Calculated properties

| Formula | Symmetry | System | Method | Remark | Result |
|---|---|---|---|---|---|
| sodium silver fluoride NaAgF4 | I4/mcm, No. 140 | neutral missing Na atom, 24-atom cell, from the pure elements | HSE06 | doubtful: it includes the strain energy of another functional's geometry | E_f 8.06 eV |
| Ba-Au compound Ba3Au | R-3m, No. 166 | - | PBEsol | - | average DOS within approximately ±0.2 eV of the Fermi level 1.033 states/eV per atom; average Fermi velocity 2.706 10⁵ m/s; G_VRH 5.62 GPa; modulus of elasticity (Hill average) 14.56 GPa; single-crystal elastic constant C11 23.93 GPa; single-crystal elastic constant C12 7.07 GPa |
| rubidium scandium oxide RbScO2 | - | slab cut parallel to the (110) plane, about 10 Å thick (on the ordered crystal's own axes) | LDA | - | ionization energy 4.57 eV |
| vanadium palladium telluride VPdTe4 | Cm, No. 8 | 2D sheet, 1 layer | optB86b-vdW | - | magnetic moment 0.14 μB/atom |
| Rb2Sb2Al2O7 | P-3m1 | Cl substituting for O (5-fold site), 1 in 14 | MS-B86bl | doubtful: it includes the strain energy of another functional's geometry | ΔE_sub 2.77 eV |
| palladium zinc arsenide Pd8Zn2As | Immm, No. 71 | (001) surface plane, 6.6 Å film | r²SCAN | - | work function Φ 4.95 eV |
| YAlCO | R-3m, No. 166 | (11-20) surface plane, 5.2 Å film | N12 | doubtful: it includes the strain energy of another functional's geometry | surface formation energy 1.90 J/m2 |
| strontium bismuth oxide SrBi2O4 | C2/m, No. 12 | K replacing Sr, 1 in 4 | HLE16 | - | net spin magnetisation per cell 1.001 μ_B; highest spin moment of any atom 0.363 μ_B |
| 2H-CrS2 | - | Al replacing Cr, 1 in 8 | PBEsol+DMFT | - | largest persistent d-electron local moment in the paramagnet 1.089 μ_B; largest equal-time local magnetic moment of any d shell 2.170 μ_B |
| Ta-Ir-Co-Al compound TaIrCoAl | P4mm, No. 99 | - | optB88-vdW | - | average DOS within approximately ±0.4 eV of the Fermi level 0.637 states/eV per atom |
| ScIr2NiB | P4/mmm | - | r²SCAN+rVV10 | - | average DOS within approximately ±0.4 eV of the Fermi level 0.298 states/eV per atom |
| lanthanum silver fluoride La2AgF8 | C2/m, No. 12 | Ba replacing La, 1 in 6 | PBEsol | - | average DOS within approximately ±0.4 eV of the Fermi level 0.232 states/eV per atom |